DFT results

DFT (PBE) gives monoclinic Cd3Zn2Se4Te (Cm) a transverse speed of sound in a polycrystal of 1.839 km/s and an elastic Debye temperature of 201.3 K.
DFT (PBE) gives the (11-20) surface of CoPt2NiSi2 (R3m) (3.9 Å film) a mean distance to the nearest neighbour of 2.268 Å, a distance between the film's outermost nuclei of 2.552 Å and a shortest distance between two atoms of 2.203 Å.
DFT (LDA) gives LiRh (P-6m2) (remark: doubtful) a density of states within about 0.4 eV of the Fermi level of 0.672 states/eV per atom.
DFT (PBE) predicts that tetragonal HfSnGe2O8 (I-4) has a lattice constant a of 4.879 Å and a lattice constant c of 10.77 Å.